First-principles data

formula & symmetry & case & functional & remark & result \\
\hline
zinc-blende AlAs & F-43m & neutral Al-on-As antisite, 54-atom cell & DFT-r2SCAN & - & cell spin magnetic moment 1.994 μ_B; maximum spin magnetic moment on a single atom 0.180 μ_B \\
CaMoO₄ (calcium molybdenum oxide) & C2/c & Ge_Mo defect, 1 out of 4 & r2SCAN+rVV10 & - & cell spin magnetic moment 2 μ_B; maximum spin magnetic moment on a single atom 0.638 μ_B \\
LuTaO4 & P21/c & neutral Lu vacancy, 48-atom cell & DFT-r2SCAN & - & cell spin magnetic moment 3 μ_B; maximum spin magnetic moment on a single atom 0.752 μ_B \\
InGeI₃ & Cmcm & Pb_In defect, 1 out of 6 & DFT-HSE06 & doubtful & cell spin magnetic moment 1 μ_B \\
W₂S₂SeTe & P3m1 & I_Te defect (site 2 of 2), 1 out of 6 & DFT-r2SCAN & doubtful & cell spin magnetic moment 0.001 μ_B; maximum spin magnetic moment on a single atom 0.000 μ_B \\
ZrHfSe₃Te & Pm & V_Te (q = 0) defect (next to 2 Hf and 1 Zr), 24-atom supercell & PBEsol+SOC & doubtful: the moment doesn't fit the electron count, so bands are partly filled on this k-mesh & cell spin magnetic moment 1.376 μ_B; maximum spin magnetic moment on a single atom 0.255 μ_B; magnitude of the largest atomic orbital magnetic moment 0.028 μ_B \\
PbFe₂HfO₆ (lead iron hafnium oxide) & Amm2 & H_O defect (next to 1 Fe and 1 Hf), 16.7% H doping & PBEsol+SOC & not the ground state & cell spin magnetic moment 8.992 μ_B; maximum spin magnetic moment on a single atom 3.817 μ_B; magnitude of the largest atomic orbital magnetic moment 0.029 μ_B \\
24R-SiC & - & W_Si defect (site 4 of 8), 4.17% W doping & TASK & - & cell spin magnetic moment 2.002 μ_B; maximum spin magnetic moment on a single atom 1.485 μ_B \\
Ca₂MnI₆ (calcium manganese iodide) & - & S_I defect in a sheet, 1 out of 24 & vdW-DF-C09 & - & cell spin magnetic moment 19 μ_B; maximum spin magnetic moment on a single atom 4.607 μ_B \\
Cs₂KRhF₆ (cesium potassium rhodium fluoride) & Fm-3m & Ba_K defect, 1 out of 4 & r2SCAN+D3(BJ)-ATM & - & cell spin magnetic moment 1 μ_B; maximum spin magnetic moment on a single atom 0.265 μ_B \\
chalcopyrite CdSiP₂ & - & Ti_Cd defect, 1 out of 10 & DFT-r2SCAN & - & cell spin magnetic moment 2 μ_B; maximum spin magnetic moment on a single atom 1.334 μ_B \\
wurtzite-kesterite ZnAg₂SiS₄ & - & In_Zn defect, 1 out of 4 & r2SCAN+D4 & - & cell spin magnetic moment 1 μ_B; maximum spin magnetic moment on a single atom 0.225 μ_B \\
TlFeS2 & C2/m & neutral Fe vacancy, 32-atom cell & DFT-HSE06 & - & cell spin magnetic moment 20 μ_B; maximum spin magnetic moment on a single atom 3.188 μ_B \\
ordered In₁.₅Al₀.₅O₃ & R-3 & Cd_Al defect (site 1 of 2), 1 out of 4 & DFT-PBEsol & - & cell spin magnetic moment 1 μ_B; maximum spin magnetic moment on a single atom 0.118 μ_B \\
CaHf₄S₈ (calcium hafnium sulfide) & R-3m & Mo_Hf defect (site 1 of 2), 1 out of 8 & HISS & doubtful & cell spin magnetic moment 2.003 μ_B; maximum spin magnetic moment on a single atom 1.894 μ_B \\
LaCu₂O₄ (lanthanum copper oxide) & I4₁/a & Heᵢ (q = 0) defect, 28-atom supercell & DFT-r2SCAN & - & cell spin magnetic moment 4 μ_B \\
2H-GaS & - & Fe_Ga defect, 1 out of 16 & r2SCAN+rVV10 & - & cell spin magnetic moment 5 μ_B; maximum spin magnetic moment on a single atom 3.614 μ_B \\
monoclinic ZrO2 & P21/c & Ru substituting for Zr, 6.25% Ru & DFT-PBEsol & - & cell spin magnetic moment 2 μ_B; maximum spin magnetic moment on a single atom 1.177 μ_B \\
Sn₂TiO₄ (tin titanium oxide) & P4₂/mbc & Hf_Sn defect, 1 out of 8 & AM05+U+SOC & doubtful: the moment doesn't fit the electron count, so bands are partly filled on this k-mesh & cell spin magnetic moment 1.051 μ_B; maximum spin magnetic moment on a single atom 0.235 μ_B; magnitude of the largest atomic orbital magnetic moment 0.035 μ_B \\
ZnIn2S4 & - & Cd substituting for In (4-fold site) in a sheet, 1 in 8 & r2SCAN+rVV10 & doubtful: the moment doesn't fit the electron count, so bands are partly filled on this k-mesh & cell spin magnetic moment 0.556 μ_B; maximum spin magnetic moment on a single atom 0.092 μ_B \\
Lu₂ScAlO₆ (lutetium scandium aluminum oxide) & C2/m & Zr_Sc defect, 1 out of 4 & DFT-r2SCAN & - & cell spin magnetic moment 1 μ_B; maximum spin magnetic moment on a single atom 0.308 μ_B \\
Cu₂ZrS₃ (copper zirconium sulfide) & - & Cu_S (q = 0) defect (next to 3 Cu and 1 Zr) in a sheet, 36-atom supercell & r2SCAN+D3(BJ) & - & cell spin magnetic moment 1 μ_B; maximum spin magnetic moment on a single atom 0.194 μ_B \\
ZnCd₅S₅Te & P3m1 & V_Cd (q = 0) defect (site 5 of 5), 36-atom supercell & DFT (LDA) & doubtful & cell spin magnetic moment 0.000 μ_B \\
stannite ZnCu₂GeS₄ & I-42m & Ti_Cu defect, 1 out of 10 & r2SCAN+rVV10 & doubtful: the moment doesn't fit the electron count, so bands are partly filled on this k-mesh & cell spin magnetic moment 1.963 μ_B; maximum spin magnetic moment on a single atom 1.254 μ_B \\